DFT results

1. C28H34CoN4O12 (P-1): r2SCAN+rVV10 energy separation to the next valence band of the same spin 0.03 eV, energy spacing ΔE between the α- and β-spin valence-band tops 0.40 eV
2. MnO5Sr2Y (Cmc21): r2SCAN+U energy separation to the next valence band of the same spin 0.00 eV
3. Ti2O3 (C2/m): r2SCAN+U energy separation to the next valence band of the same spin 0.16 eV
4. CFeKO7P (P21): r2SCAN+U energy separation to the next valence band of the same spin 0.04 eV
5. CuF6PbRb (Imma): r²SCAN energy separation to the next valence band of the same spin 0.57 eV
6. Nd3O7Ru (Amm2): r²SCAN energy separation to the next valence band of the same spin 0.00 eV
7. Cl5Li2Ni (Cmcm): r2SCAN+U+rVV10 energy separation to the next valence band of the same spin 0.00 eV
8. Cl6ReTl2 (Fm-3m): r2SCAN+rVV10 energy separation to the next valence band of the same spin 0.01 eV